Computed values

ωB97X-D3(BJ) predicts that the transition state of the gas-phase abstraction Pt(CH3)3Cp + CH3 → Pt(CH2)(CH3)2Cp + CH4 (doublet path) has an absolute value of the imaginary frequency of 1799 1/cm, a Hirshfeld partial charge summed over the first reactant's atoms of 0.04 e and a sum of atomic spin populations over the first reactant of 0.49.

r2SCAN+rVV10 predicts that a Ru_i center in Al2SbAs [P-4m2] (an ordered alloy) (remark: the spin is unsure; a lower state may be missing) has a number of unpaired electrons in the +2 charge state of 0.0, a number of unpaired electrons in the +1 charge state of 1, a number of unpaired electrons in the 0 charge state of 2, a local magnetic moment on the Ru atom in charge state +1, within its PAW sphere of 0.82 μB and a local magnetic moment on the Ru atom in charge state 0, within its PAW sphere of 1.48 μB.

r2SCAN+rVV10 predicts that a Ti_Sb center in BiSbTe3 [P2/m] (an ordered alloy) has a nearest-neighbor Ti-Te distance (charge state +1) of 2.81 Å, an off-center distance of the Ti dopant, charge state +1 of 0.17 Å, a nearest-neighbor Ti-Te distance (charge state 0) of 2.86 Å and an off-center distance of the Ti dopant, charge state 0 of 0.17 Å.

binary-encounter-Bethe (BEB) theory on G0W0 levels//ωB97X-D3(BJ) gives gaseous PMe2(NHMe) (name: dimethyl(methylamino)phosphine) (remark: not checked against measurements) a total electron-impact ionization cross section at 70 eV of 16.2 Å², a total electron-impact ionization cross section at 100 eV of 15.5 Å², a total electron-impact ionization cross section at 200 eV of 12.0 Å², a total electron-impact ionization cross section at 500 eV of 6.92 Å² and a total electron-impact ionization cross section at 1000 eV of 4.16 Å².

PBEsol gives the band of the Si-O stretch of OH bonded to Si (mixed with the motion of the slab's own bonds; 4 modes per cell) at the reacting site after the step O-HfCl3* + glycol → O-HfCl2(OCH2CH2OH)* + HCl (earlier: HfCl4 binds at O-H and loses Cl as HCl) on α-cristobalite SiO2(101) with a single-silanol density of 4.9 nm⁻² (1.6 nm² cell) (remark: not checked against measurements; another conformer than in r2SCAN+rVV10; the product may have lower forms; rough, from few k-points) an IR intensity per cell summed over both in-plane directions of 680 km/mol.

r2SCAN on HSE06 geometries predicts that Ti on Hf's site next to interstitial O in monoclinic HfO2 [P21/c] (charge -1, spin 1/2, about C1 symmetry, nucleus: O with 3 Hf at 2.05 to 2.10 Å, 4.43 Å from the atom with the most spin) (remark: this charge is never the stable one) has a Voronoi spin population of the atom of 0.022 electrons.

binary-encounter-Bethe (BEB) theory on G0W0 levels//ωB97X-D3(BJ) gives gaseous Hf(iPr)Cl3 (name: trichloro(isopropyl)hafnium) (remark: not checked against measurements) a total electron-impact ionization cross section at 70 eV of 23.2 Å², a total electron-impact ionization cross section at 100 eV of 22.2 Å², a total electron-impact ionization cross section at 200 eV of 17.3 Å², a total electron-impact ionization cross section at 500 eV of 9.95 Å² and a total electron-impact ionization cross section at 1000 eV of 5.98 Å².

HISS gives the V_O-Zr_Ga associate in β-gallium sesquioxide (on the Ga site with 6 O neighbours at a mean 2.00 Å and the O site with 3 Ga neighbours at a mean 1.87 Å, net spin 1 μB at charge +2 and 0 μB at charge +1, in a metastable form at charge +2) (remark: one charge is never the lowest (negative U); the pair isn't bound at some charges; the host also self-traps holes; such values missed their lab check) an Eem^vert (h⁺ capture, initial q = +1) of 0.74 eV and a vertical absorption energy for exciting a valence band electron to the defect at charge +2 of 3.84 eV.

RPBE predicts that Ti diffusion along the coincidence interface of Cu(111) with Ru(0001) (matched at 13:12 surface cells, rotated by 16.1°, Ru strained by -2.7% and -2.7%) (remark: the same calculation in r2SCAN missed its lab check; an idealized interface) has a segregation energy referenced to the solute's lowest-energy site in bulk Cu (negative values favor segregation) of -0.97 eV.

r2SCAN + T-matrix and Boltzmann transport gives a H_O center in monoclinic zirconium(IV) oxide (threefold O site, charge -1, no free-carrier scattering, 1e20 defects/cm³) (remark: this method missed its lab check on dopants that give free carriers; the change in the bonds probably reaches beyond the atoms calculated; the host's anharmonic force constants fit less well than usual; sensitive to a small gap between the defect's levels) an average phonon-defect relaxation rate 1/τ at 1.5 THz, mass mismatch only of 0.016 ns⁻¹, an average phonon-defect relaxation rate 1/τ at 2 THz, mass mismatch only of 0.050 ns⁻¹, an average phonon-defect relaxation rate 1/τ at 3 THz, mass mismatch only of 0.32 ns⁻¹, an average phonon-defect relaxation rate 1/τ at 4 THz, mass mismatch only of 3.5 ns⁻¹, an average phonon-defect relaxation rate 1/τ at 6 THz, mass mismatch only of 9.7 ns⁻¹ and an average phonon-defect relaxation rate 1/τ at 8 THz, mass mismatch only of 24 ns⁻¹.

PBEsol on HSE06 geometries gives the Ge_Al-Ca_Al associate in wurtzite aluminium nitride (charge -1, spin 1/2, about C1 symmetry, nucleus: Ca with 5 N at 2.19 to 2.96 Å, part of the defect, 3.28 Å from the atom with the most spin) (remark: this charge is never the stable one; the isotropic part lacks core polarization) an isotropic ⁴³Ca hyperfine coupling a of -0.24 MHz and an anisotropic ⁴³Ca hyperfine constant b (A∥ = a + 2b) of -0.12 MHz.

RPBE//rev-vdW-DF2 predicts that the NH3* → NH2* + H* step on the (10-15) facet of Ru precovered with 0.6 p-cymene per nm² (1.69 nm² cell, cymene: p-cymene) (remark: the barrier may be too high, as the path starts above the reactants' lowest state; the search may have missed a lower arrangement of the layer; any barrier to entering the layer is left out) has a saddle-point energy with respect to the gaseous reactant of 0.23 eV.